Computed values

Task: estimate the SCAN+rVV10 result for CaMg6O8V (P4/mmm, no. 123).
Answer: largest local magnetic moment (spin contribution) 2.585 Bohr magnetons